First-principles data

With HSE06, we obtain for InAs (P42/mnm, no. 136) a lattice constant a of 7.457 Å, a lattice constant c of 4.324 Å, a density of 5.241 g/cm³, a mean distance to the nearest neighbour of 2.628 Å and a mean distance from In to its 4 nearest neighbours of 2.650 Å. As measured, InAs (zincblende, F-43m) has a density of 5.67 g/cm³ (300 K).
With PBEsol, we obtain for YBaF5 (C2/c, no. 15) a lattice constant a of 4.393 Å, a lattice constant b of 16.07 Å and a lattice constant c of 5.832 Å.
With PBEsol, we obtain for the Y_Ti defect in baddeleyite TiO2 (Y doping level: 12.5%) a lattice constant a of 4.886 Å, a lattice constant b of 4.925 Å, a lattice constant c of 5.088 Å, a mean distance from the doped site to its 7 nearest neighbours of 2.213 Å and a change in volume per atom of 5.406 %.
With r²SCAN, we obtain for the Cd_Mo defect in majindeite (Mo3Mg2O8) (substitution level 1/6) (remark: doubtful: this method may have relaxed the cell to another structure than the given one) a lattice constant a of 5.947 Å, a lattice constant c of 10.06 Å, a mean distance from the doped site to its 6 nearest neighbours of 2.218 Å and a change in volume per atom of 2.361 %.
Calculations on YCaS2 (R-3m, no. 166) with r²SCAN yield a lattice constant a of 3.933 Å and a lattice constant c of 19.59 Å.
Calculations on the Ta_Ti defect (next to 1 Pd and 13 Ti) in PdTi4 (I4/mmm, no. 139) (substitution level 1/20) with r²SCAN yield a lattice constant a of 3.124 Å, a lattice constant c of 16.87 Å, a mean distance from the doped site to its 14 nearest neighbours of 3.010 Å and a change in volume per atom of -0.054 %.
Calculations on the Ir_Ti defect in tausonite (TiSrO3) (substitution level 1/8) with r²SCAN yield a lattice constant a of 3.911 Å, a mean distance from the doped site to its 6 nearest neighbours of 1.977 Å and a change in volume per atom of 0.294 %.
Calculations on LuY4P5 (I4/m, no. 87) with r²SCAN yield a lattice constant a of 8.937 Å, a lattice constant c of 5.653 Å, a density of 5.043 g/cm³, a mean distance to the nearest neighbour of 2.809 Å and a mean distance from Y to its 6 nearest neighbours of 2.831 Å.
Calculations on the Ti_Si defect in Co3Si (P63/mmc, no. 194) (substitution level 1/6) with r²SCAN yield a lattice constant a of 4.918 Å, a lattice constant c of 3.932 Å, a mean distance from the doped site to its 12 nearest neighbours of 2.477 Å and a change in volume per atom of 1.653 %.
With r²SCAN, we obtain for the Ag_Mg defect in InRh2Mg (Fm-3m, no. 225) (Ag doping level: 12.5%) a lattice constant a of 6.303 Å, a mean distance from the doped site to its 8 nearest neighbours of 2.751 Å and a change in volume per atom of 0.287 %.
With r2SCAN+D3(BJ), we obtain for WMoSSe3 (P21/m) a lattice constant a of 5.655 Å, a lattice constant b of 3.268 Å and a lattice constant c of 12.93 Å.
With HSE06, we obtain for the Te_Cl defect in RhKRb2Cl6 (P-3m1, no. 164) (substitution level 1/18) a lattice constant a of 7.373 Å, a lattice constant c of 7.674 Å, a mean distance from the doped site to its nearest neighbour of 2.569 Å and a change in volume per atom of 3.756 %.